Calculated properties

r²SCAN gives a (010)-oriented CaPtSi surface (P21/c) (film thickness 11.5 Å) a work function Φ of 3.5 eV. r²SCAN predicts that V substituting for Ru in Ru2Al3 (I4/mmm) (1 in 10) has an average DOS within approximately ±0.4 eV of the Fermi level of 0.273 states/eV per atom, a spin polarization ratio near the Fermi energy of 5.51 %, a net μ_spin per cell of 1.516 μB and a largest atomic spin magnetic moment of 1.394 μB. r²SCAN predicts that a (100)-oriented Ba2MgP2 surface (Cmc21) (film thickness 4.4 Å) has an electron affinity χ of 1.1 eV. HSE06 predicts that Sr4Zn3SF13 (P-62m) (middle pair) (remark: doubtful: the cell's symmetry or starting geometry may have kept it from a lower structure) has a pair interaction energy E_int (negative values indicate attraction) of 0.350 eV.